Within DFT (r2SCAN), Li2Pd5Te (I4/mmm) (face: (0 0 1)) is found to have a surface energy γ of the (001) face with its energetically favored termination of 0.58 J/m2. The (11-20) surface of Zr3N (#182) was studied in DFT (r2SCAN), where its E_vac − EF equals 3.34 eV.